First-principles data

| compound | symmetry | functional | birefringence | refractive index | experiment |
|---|---|---|---|---|---|
| Ge2 Lu1 O7 Rb3 | P6_3/mmc, No. 194 | r²SCANh, of the electrons alone, at long wavelengths | 0.006 | 1.683 | - |
| B2 F2 O7 P2 | C2, No. 5 | r²SCAN, of the electrons alone, at long wavelengths | 0.049 | 1.520 | - |
| Ba1 C1 F4 N2 Ti1 | C2/m, No. 12 | r²SCANh, of the electrons alone, at long wavelengths | 1.059 | 2.003 | - |
| tungstic oxide | P2_1/c, No. 14 | r²SCAN, of the electrons alone, at long wavelengths | 0.302 | 2.313 | WO3 (phase not stated): refractive index 2.29 (film, at 550 nm, depends on deposition conditions) |
| Gd3 Ge4 Lu1 O14 | R-3m, No. 166 | HSE06, on the structure from r²SCAN, of the electrons alone, at long wavelengths | 0.000 | 2.005 | - |
| Ni1 O9 Ti2 Zn3 | P3c1, No. 158 | r²SCAN, of the electrons alone, at long wavelengths | 0.087 | 2.863 | - |
| perovskite cadmium metatitanate | Pnma, No. 62 | r²SCANh, of the electrons alone, at long wavelengths | 0.017 | 2.419 | - |
| Cu4Ti3O8 | R-3m | r²SCAN+U, of the electrons alone, at long wavelengths | 0.108 | 2.616 | - |
| Cs3Nb2SbO6F6 | P2/c | r²SCAN, of the electrons alone, at long wavelengths | 0.304 | 1.838 | - |
| K2Mg3Te4 | P1 | r²SCAN, of the electrons alone, at long wavelengths | 0.139 | 2.139 | - |
| Ba1 Hf1 Nb7 O24 Rb7 | R3m, No. 160 | r²SCAN, of the electrons alone, at long wavelengths | 0.079 | 2.174 | - |
| Al1 N4 Sr2 Ta1 | I-4, No. 82 | HSE06, of the electrons alone, at long wavelengths | 0.049 | 2.217 | - |